Q: What does optB88-vdW give for tetragonal Hf<sub>4</sub>Ni<sub>3</sub>P<sub>8</sub> (space group No. 115)?
A: The density of states within about 0.4 eV of the Fermi level is 0.409 states/eV per atom.

Task: estimate the r2SCAN+SOC result for rhombohedral La<sub>4</sub>In<sub>3</sub> (space group No. 148).
Answer: density of states within about 0.4 eV of the Fermi level 0.937 states/eV per atom

Q: What does rVV10 give for monoclinic Hf<sub>2</sub>Ti<sub>2</sub>Se<sub>5</sub>Te<sub>3</sub> (space group No. 6)?
A: The density of states within about 0.4 eV of the Fermi level is 0.411 states/eV per atom.

Task: estimate the GGA-PBEsol result for Mg<sub>Zn</sub><sup>×</sup> in orthorhombic Sr<sub>3</sub>Mg<sub>9</sub>Zn<sub>2</sub> (space group No. 71) (calculated in a cell of 42 atoms).
Answer: density of states within about 0.4 eV of the Fermi level 0.623 states/eV per atom

Task: estimate the GGA-PBEsol result for Pt<sub>Pd</sub> in rhombohedral Ba<sub>8</sub>Pd<sub>3</sub>Cu (space group No. 166) (substituted fraction x = 1/6).
Answer: density of states within about 0.4 eV of the Fermi level 0.747 states/eV per atom

Task: estimate the GGA-PBEsol result for Se<sub>P</sub> in triclinic Ba<sub>5</sub>Bi<sub>2</sub>P (space group No. 2) (substituted fraction x = 1/4).
Answer: density of states within about 0.4 eV of the Fermi level 0.674 states/eV per atom

Q: What does DFT-LDA give for TiAl3-type Pd3In (space group I4/mmm)?
A: The density of states within about 0.4 eV of the Fermi level is 0.595 states/eV per atom.

Task: estimate the LDA (VWN) result for tetragonal NbRhNi<sub>8</sub>Al<sub>2</sub> (space group No. 123).
Answer: density of states within about 0.4 eV of the Fermi level 0.917 states/eV per atom

Q: What does TM give for Sc<sub>Y</sub> in hexagonal close-packed yttrium (substituted fraction x = 1/36)?
A: The density of states within about 0.4 eV of the Fermi level is 1.699 states/eV per atom.

Q: What does BEEF-vdW give for Fe<sub>Ru</sub> (next to 8 Al, 1 Ni and 5 Ru) in tetragonal TaRu<sub>3</sub>Ni<sub>3</sub>Al<sub>5</sub> (space group No. 99) (substituted fraction x = 1/12)?
A: The density of states within about 0.4 eV of the Fermi level is 0.557 states/eV per atom.

Q: What does r²SCAN give for Pd<sub>Rh</sub> in tetragonal NbRh (space group No. 123) (doped with 12.5% palladium)?
A: The density of states within about 0.4 eV of the Fermi level is 0.801 states/eV per atom.

Q: What does HSE03 give for v<sub>C</sub><sup>×</sup> (next to 3 Mo and 3 Zr) in monoclinic Zr<sub>2</sub>Ta<sub>2</sub>MoC<sub>5</sub> (space group No. 12) (calculated in a cell of 30 atoms)?
A: The density of states within about 0.4 eV of the Fermi level is 0.295 states/eV per atom.

Task: estimate the GGA-PBEsol result for a neutral Ta vacancy (16-fold site) in Ta12V (space group R-3m) (52-atom cell).
Answer: density of states within about 0.4 eV of the Fermi level 0.996 states/eV per atom

Task: estimate the HSE result for tetragonal CoNi<sub>2</sub>Sb (space group No. 123).
Answer: density of states within about 0.4 eV of the Fermi level 0.498 states/eV per atom

Task: estimate the rVV10 result for orthorhombic W<sub>2</sub>MoVTe<sub>8</sub> (space group No. 25).
Answer: density of states within about 0.4 eV of the Fermi level 0.411 states/eV per atom, spin polarisation near the Fermi level -11.66 % and largest spin moment on one atom 0.768 μB

Task: estimate the DFT-LDA result for tetragonal Mg<sub>4</sub>NbPd<sub>5</sub> (space group No. 123).
Answer: density of states within about 0.4 eV of the Fermi level 0.419 states/eV per atom

Q: What does r2SCAN+rVV10 give for trigonal Ti<sub>3</sub>InS<sub>6</sub> (space group No. 164)?
A: The density of states within about 0.4 eV of the Fermi level is 0.386 states/eV per atom.

Task: estimate the HSE result for Sn<sub>Sb</sub> (4-fold site) in orthorhombic Sr<sub>2</sub>Ir<sub>4</sub>InSb<sub>3</sub> (space group No. 21) (substituted fraction x = 1/9).
Answer: density of states within about 0.4 eV of the Fermi level 0.427 states/eV per atom

Q: What does GGA-PBEsol give for monoclinic PdCuAu<sub>3</sub> (space group No. 8)?
A: The density of states within about 0.4 eV of the Fermi level is 0.337 states/eV per atom and the energy of mixing from PdCu4 and PdAu4 in the I4/m structure is -1.007 meV/atom.

Task: estimate the GGA-PBEsol result for v<sub>Y</sub><sup>×</sup> in cubic Y<sub>12</sub>Ni<sub>6</sub>Sn (space group No. 204) (calculated in a cell of 38 atoms).
Answer: density of states within about 0.4 eV of the Fermi level 0.865 states/eV per atom

Task: estimate the AM05 result for rhombohedral Ba<sub>2</sub>Mg<sub>17</sub> (space group No. 166).
Answer: density of states within about 0.4 eV of the Fermi level 0.512 states/eV per atom

Task: estimate the GGA-PBEsol result for tetragonal Mn<sub>6</sub>FeCo (space group No. 123) (remark: doubtful).
Answer: density of states within about 0.4 eV of the Fermi level 1.203 states/eV per atom, spin polarisation near the Fermi level 9.10 % and largest spin moment on one atom 1.633 μB

Q: What does EV93 give for tetragonal Ba<sub>2</sub>MgAu<sub>3</sub>Zn<sub>4</sub> (space group No. 115)?
A: The density of states within about 0.4 eV of the Fermi level is 0.535 states/eV per atom.

Task: estimate the DFT-LDA result for Sb<sub>As</sub> in trigonal InB<sub>2</sub>P<sub>2</sub>As (space group No. 156) (substituted fraction x = 1/4).
Answer: density of states within about 0.4 eV of the Fermi level 0.167 states/eV per atom

Q: What does GGA-PBEsol give for orthorhombic ZrIrAl<sub>2</sub> (space group No. 63)?
A: The density of states within about 0.4 eV of the Fermi level is 0.532 states/eV per atom.

Task: estimate the r²SCAN result for C<sub>P</sub> in tetragonal LaRhP (space group No. 109) (substituted fraction x = 1/10).
Answer: density of states within about 0.4 eV of the Fermi level 0.513 states/eV per atom

Task: estimate the r2SCAN+rVV10 result for H<sub>i</sub><sup>×</sup> in tetragonal Cr<sub>3</sub>B<sub>2</sub> (space group No. 127) (calculated in a cell of 30 atoms).
Answer: density of states within about 0.4 eV of the Fermi level 0.715 states/eV per atom

Task: estimate the r2SCAN+SOC result for Ta substituting for Nb in HfNbMo2N4 (space group P3m1) (1 in 4).
Answer: density of states within about 0.4 eV of the Fermi level 0.490 states/eV per atom

Task: estimate the r²SCAN result for Sc substituting for Ta in A15 Ta3Au (space group Pm-3n) (16.7% Sc).
Answer: density of states within about 0.4 eV of the Fermi level 0.805 states/eV per atom

Q: What does r2SCAN+rVV10 give for W<sub>Co</sub><sup>×</sup> (next to 2 Co, 6 Rh, 2 Ti and 2 W) in tetragonal TiWRh<sub>3</sub>Co<sub>3</sub> (space group No. 115) (calculated in a cell of 32 atoms)?
A: The density of states within about 0.4 eV of the Fermi level is 0.711 states/eV per atom.

Q: What does PBEsol+SOC give for cubic Fe<sub>3</sub>Ni (space group No. 223)?
A: The density of states within about 0.4 eV of the Fermi level is 0.994 states/eV per atom, the largest spin moment on one atom is 2.599 μB and the largest orbital moment on one atom, in size is 0.066 μB.

Q: What does GGA-PBEsol give for Ga substituting for Ge in Sc4Rh7Ge6 (space group Im-3m) (1 in 12)?
A: The density of states within about 0.4 eV of the Fermi level is 0.454 states/eV per atom.